DFT results

With HSE06, we obtain for BiY3O6 [#148] a ΔHf of -2.98 eV atom⁻¹.
With r²SCAN+rVV10, we obtain for HoBiS3 [R3c] a ΔHf of -1.40 eV atom⁻¹.
Calculations on Mo2EuCsO8 [#49] with r2SCAN yield a ΔHf of -2.49 eV atom⁻¹.
With r2SCAN, we obtain for Ni4Li3Si2 [#164] a ΔHf of -0.41 eV atom⁻¹.
Calculations on Pt2CuSe4 [#10] with r²SCAN+rVV10 yield a ΔHf of -0.37 eV atom⁻¹.
Calculations on Ir3Te8 [R-3] with r2SCAN yield a ΔHf of -0.29 eV atom⁻¹.
With r²SCAN+rVV10, we obtain for VZn2N3 [#36] a ΔHf of -0.64 eV atom⁻¹.
With r2SCAN, we obtain for Rh2CuTe4 [#227] a ΔHf of -0.40 eV atom⁻¹.
Calculations on Ba23Sr8PdO32 [P4/mmm] with r²SCAN0 yield a ΔHf of -2.68 eV atom⁻¹.
With r²SCAN+rVV10, we obtain for Ni2Ac2Cl [#166] a ΔHf of -0.97 eV atom⁻¹.
With r2SCAN, we obtain for CaNbB4 [Pbam] a ΔHf of -0.41 eV atom⁻¹.
With HSE06, we obtain for Sr2BaO3 [#164] a ΔHf of -2.67 eV atom⁻¹.